Computed values

| crystal | space group | system | theory | formation energy before relaxation [eV] | net magnetic moment change Δμ [Bohr magnetons] |
|---|---|---|---|---|---|
| Fe1 Hf2 Mn3 | R$\bar{3}$m, rhombohedral | $\mathrm{V_{Fe}}$ (q = 0) center, Fe-rich | r²SCAN | 2.35 | 0.3 |